DFT results

Crystal; Space group; Method; Absolute value of dE_g/d ln V in HSE06 [eV]
Br6 In1 Li1 Rb2; Fm-3m, cubic; derived from HSE06 under pressure (with r2SCAN+rVV10's cells and pressures); 0.99
K2NaSe2Br; P63/mmc; derived from HSE06 under pressure (with r2SCAN+rVV10's cells and pressures); 0.74